{"formula": "excess oxygen atom in a-Ti₃₅Si₂₂N₄₃", "case": "in one cell, at the highest saddle of the easiest endless path, with nearby atoms Si 1.84, Si 1.85, Ti 2.09 Å away", "xc": "DFT (r2SCAN)", "remark": "a learned potential made the glass", "Bader charge QB of oxygen [e]": -1.57, "approximate partial atomic volume of oxygen [Å3]": -0.6, "change in the cell's magnetic moment on adding O [μB]": -0.66, "max. displacement u_max of the host atoms (reached by N) [Å]": 0.97}
{"formula": "gaseous Al(NEt2)3", "case": "name: tris(diethylamido)aluminium", "xc": "binary-encounter-Bethe (BEB) theory on Hartree-Fock orbitals with an ωB97M-V threshold", "remark": "not checked against measurements", "electron-impact ionisation rate coefficient for Maxwellian electrons at kT = 2 eV [m³/s]": 1.1e-15, "electron-impact ionisation rate coefficient for Maxwellian electrons at kT = 3 eV [m³/s]": 7.9e-15, "electron-impact ionisation rate coefficient for Maxwellian electrons at kT = 5 eV [m³/s]": 5e-14, "electron-impact ionisation rate coefficient for Maxwellian electrons at kT = 10 eV [m³/s]": 2.7e-13}
{"formula": "SiF_ads → F_ads + Si_ads step on the Si-terminated Mo₅Si₃(110) surface", "xc": "harmonic transition-state theory on r2SCAN+rVV10//rev-vdW-DF2", "remark": "the same calculation in rev-vdW-DF2 missed its lab check on barriers; the saddle has no imaginary mode on a rigid slab", "log10(kf/s⁻¹) at 200 °C": -1.2, "log10(kf/s⁻¹) at 300 °C": 1.2, "log10(kf/s⁻¹) at 400 °C": 2.9, "log10 of the site-normalized backward rate constant in s⁻¹ at unit coverages, 300 °C": 5.7}
{"formula": "P-doped amorphous SiO2 (PSG) with eight Si atoms for every P atom (simulation cell Si₃₂P₄O₇₄)", "case": "reaction P-O + HCl → P-Cl + H-O of one molecule with one P-O bond, at one 1.58 Å bond picked for a low product, with the attacked P bonded to 4 O, and the leaving O to 1 P and 1 Si at an angle of 143° to the bond, in the product", "xc": "r2SCAN+rVV10", "remark": "the glass is a bond-switching model", "Bader charge on P at the site of attack [e]": 3.56, "Bader charge of the leaving oxygen [e]": -1.48, "net Bader charge on the reacting molecule's Cl [e]": -0.61, "partial charge (Bader) on the transferred H [e]": 0.68}
{"formula": "atomic O adsorbed on Mo(110) precovered with 1.1 PhEt per nm²", "case": "1.75 nm² cell, PhEt: ethylbenzene", "xc": "r2SCAN+rVV10//rev-vdW-DF2", "remark": "the same calculation in rev-vdW-DF2 missed its lab check on clean surfaces; the clean surface's cell may differ in width", "shift in adsorption energy vs. the clean surface (positive if weaker) [eV]": -0.04}
{"formula": "amorphous InGaZnO_x (In/Ga/Zn molar ratio 2/1/2)", "case": "O atom (bonded to 2 In and 2 Zn; 3.44 Å from the defect) at interstitial H (charge +1; as a hydroxyl; nearest metals Ga at 2.3 Å, Zn at 2.5 Å, In at 2.5 Å, Ga at 2.6 Å and Zn at 2.9 Å)", "xc": "LAK on r2SCAN geometries", "remark": "such values missed their lab check; a learned potential made the glass", "¹⁷O quadrupole coupling C_Q (eQV_zz/h) [MHz]": 2.31}
{"formula": "clean (0001) surface of ruthenium", "case": "O atom (in C6H5CoO; bonded to C, and to Ru of the surface) of reacted CoCp(CO)2 (split into C6H5CoO (on Ru) and CO (on Ru)), surface coverage 0.99 nm⁻²", "xc": "RPBE ΔSCF on r2SCAN+rVV10 geometries", "remark": "its lab check passed, but had no case like this; other products may be lower", "O 1s core-level binding energy relative to EF (calibrated against one experimental peak) [eV]": 530.90}
{"formula": "cuprite (copper(I) oxide)", "case": "Ti in an interstitial position (Tiᵢ)", "xc": "r2SCAN with HSE06 band edges", "remark": "a lower state may be missing; a charge may not be stable; a further charge may be stable", "most positive stable charge state [e]": 3}
{"formula": "hydroxylated m-HfO₂(001) (7.6 bridging OH/nm²) after adsorption of 3.8 HF/nm²", "case": "1.05 nm² slab cell", "xc": "rev-vdW-DF2//r2SCAN+rVV10", "vacuum potential energy step change from the unmodified surface, relative to the deep-slab potential [eV]": 0.17}
{"formula": "reaction of Hf(CH₃O)₄ with Si₂H₆ to form Hf(CH₃O)₃(SiH₃) and SiH₃OCH₃ in the gas phase", "xc": "PBE0-D3(BJ)//ωB97X-D3(BJ)", "remark": "not checked against measurements", "enthalpy of activation at 298 K (singlet pathway, from separated reactants) [kJ mol⁻¹]": 73.2}
{"formula": "IGZO", "sg": "P2/m", "case": "Zn antisite on the Ga site (ZnGa), Ga and Zn ordered in rows, charge 0, spin 1/2, about Cs symmetry, nucleus: O with 3 Zn at 1.98 to 1.99 Å and 1 Ga at 2.00 Å, 2.62 Å from the atom with the most spin", "xc": "PBEsol on HSE06 geometries", "isotropic ¹⁷O HFCC [MHz]": -3.84, "A_dip(¹⁷O) (A∥ = A_iso + 2A_dip) [MHz]": -13.4, "¹⁷O quadrupole coupling constant [MHz]": -1.84, "∫(ρ↑ − ρ↓) dV over the atom's Voronoi cell [electrons]": 0.081}
{"formula": "CH3CCHC(CH3)O adsorbed on Al/Co-terminated CoAl(110)", "xc": "r2SCAN+rVV10//rev-vdW-DF2", "remark": "the same calculation in rev-vdW-DF2 missed its lab check; the slab's lower magnetic state isn't used", "energy of formation from CH₄(g), H₂O(g) and H₂(g) [eV]": 4.30}
{"formula": "AlH₂(N(CH₃)₂)* → AlH₂* + N(CH₃)₂* on Al/Ir-terminated IrAl(110)", "xc": "optB88-vdW//rev-vdW-DF2", "remark": "the same calculation in rev-vdW-DF2 missed its lab check", "transition-state level on the energy profile, with the gas-phase reactant as zero [eV]": -2.54}
{"formula": "amorphous InGaZnO_x (In/Ga/Zn molar ratio 1/1/2)", "case": "O atom (bonded to 1 In and 2 Zn; 2.15 Å from the defect) at an O vacancy (charge +2; the missing O was bonded to 2 In and 2 Zn; nearest metals In at 2.0 Å, Zn at 2.4 Å, In at 2.5 Å, Zn at 3.2 Å and Zn at 3.3 Å)", "xc": "HSE06 on r2SCAN geometries", "remark": "such values missed their lab check; a learned potential made the glass; includes a lasting rearrangement of the glass", "¹⁷O quadrupole coupling C_Q (eQV_zz/h) [MHz]": -3.68}
{"formula": "Pt2CdZn", "sg": "P4/mmm", "case": "r2SCAN structure", "xc": "LAK", "resistivity–mean free path product for transport along a, constant-λ approximation [×10⁻¹⁶ Ω m²]": 12.6, "resistivity–mean free path product for transport along c, constant-λ approximation [×10⁻¹⁶ Ω m²]": 9.87, "ratio λ/⟨σ⟩ of mean free path to direction-averaged conductivity (constant λ) [×10⁻¹⁶ Ω m²]": 11.5}
{"formula": "antiparallel bilayer of WSi2N4 sliding from AbBcBbA BaAcAaB to AbBcBbA CbBaBbC stacking", "case": "stacking notation starts at the bottom, capitals mark anions", "xc": "DFT (LDA)", "remark": "not checked against measurements", "in-plane lattice constant held at the single-layer value [Å]": 2.885, "sliding barrier (out of AbBcBbA BaAcAaB stacking) [meV per unit cell]": 40.48, "sliding barrier per area (out of AbBcBbA BaAcAaB stacking) [meV/Å²]": 5.617, "sliding barrier (out of AbBcBbA CbBaBbC stacking) [meV per unit cell]": 0.21, "peak interlayer shear stress (out of AbBcBbA BaAcAaB stacking) [MPa]": 1179}
{"formula": "Ge–Sn hydrolysis (cluster: GeH₂(OH)-SnH₃, model for: GeSn, reagent and solvent: water)", "case": "neat H₂O, direct path not via an adduct, 3 added explicit H₂O", "xc": "ωB97M-V/SMD//B3LYP-D4", "remark": "this method missed its lab check; the change with temperature is unreliable", "Δ‡G at 80 °C (greatest increase from the reactants or any preceding local minimum) [kJ mol⁻¹]": 128.4, "log10 of the pseudo-first-order Eyring rate constant per bond in s⁻¹ at 80 °C in pure water": -6.1, "Δ‡G at 160 °C (greatest increase from the reactants or any preceding local minimum) [kJ mol⁻¹]": 140.6, "log10 of the pseudo-first-order Eyring rate constant per bond in s⁻¹ at 160 °C in pure water": -4.0}
{"formula": "the aqueous half-reaction [SbOF(OH)4]²⁻ + 2 H⁺ + 2 e⁻ ⇌ [SbF(OH)4]²⁻ + H2O", "xc": "ωB97M-V/SMD//B3LYP-D4 with no outer waters", "remark": "this method missed its lab check; the method's mean absolute error on like measurements is 0.49 V", "standard redox potential (vs. SHE) [V]": 0.34}
{"formula": "tetragonal (P42/nmc) phase of HfO₂ doped with Al on 6.25% of cation sites, with 1.56% of the O sites vacant for charge compensation", "case": "film constrained in plane to the (001) net of the polar phase, biaxially strained by +1%, own lowest-energy orientation, alloy modeled by one Hf₃₀Al₂O₆₃ SQS", "xc": "HSE06 on r2SCAN+rVV10 geometries", "remark": "not checked against measurements; the tetragonal cell is distorted, and is tetragonal only on average", "calculated bandgap (counting any defect levels) [eV]": 5.9}
{"formula": "V_O–S complex near the a-Al₂O₃/a-InGaZnO₄ interface", "case": "at a depth of 0.7 Å in amorphous InGaZnO₄ from interface 2", "xc": "HISS", "remark": "one site in one model; one charge is only metastable; the glass itself may hold the carrier; includes a wider rearrangement of the stack; an unsure charge correction; the same calculation in HSE06 missed its lab check", "+4/+3 trap level above the valence band edge of amorphous InGaZnO₄ [eV]": 4.09}
{"formula": "gas-phase reaction AlH2(NH2) → AlH + NH3", "xc": "ωB97M(2)//PBE0-D3(BJ)", "remark": "not checked against measurements", "heat of reaction at 298 K (ΔH, negative if exothermic) [kJ mol⁻¹]": 211.6}
{"formula": "gas-phase ion-pair formation e⁻ + guan → (CH3)2NCNCH(CH3)2⁺ + NiPr⁻ + e⁻", "case": "parent molecule: the neutral radical of the N,N'-diisopropyl-2-dimethylamidoguanidinato ligand", "xc": "ωB97M-V//ωB97X-D3(BJ)", "remark": "not checked against measurements", "reaction threshold energy from thermochemistry at 0 K [eV]": 8.41}
{"formula": "amorphous HfO2 on amorphous SiO2", "case": "Hf atom (bonded to 6 O at 1.94 to 2.27 Å; 3.5 Å from the defect's centre; 1.2 Å into the amorphous HfO2 from the interface) at interstitial H (charge +1; 4.6 Å into the amorphous HfO2 from the interface) in a stack", "xc": "hybrid DFT (HSE06)", "remark": "one small model of the interface", "IAO partial charge on Hf in the ground state [e]": 1.62}
{"formula": "amorphous SiO₂ with 4.1 OH groups/nm²", "case": "N atom (in C8H18MoN2; bonded to C and Mo; one of 2 alike) of the adsorbed product of the step O-H* + O-Mo(NtBu)2(NMe2)* → (O)2Mo(NtBu)2* + HNMe2 (earlier: Mo(NtBu)2(NMe2)2 binds at O-H and loses NMe2 as HNMe2), surface coverage 0.69 nm⁻²", "xc": "HSE06 ΔSCF on r2SCAN+rVV10 geometries", "remark": "not checked against measurements; one small patch, and a learned potential made the glass; the surface is metastable, as it has a lower form; the product may have lower forms", "core-level N 1s binding-energy shift (relative to N bonded to C and Mo in gaseous Mo(NtBu)2(NMe2)2) [eV]": 1.14}